We ran r²SCAN on Ba<sub>2</sub>O<sub>6</sub>TeZn (space group Fm-3m) and found that its mean coefficient of linear thermal expansion at 1000 K is 14.8 ppm/°C.